Simulation summary

BiNaSSe (R3m, No. 160); PET-OMAD-S (machine-learned potential) (remark: without LO-TO splitting); top optical phonon 221 cm⁻¹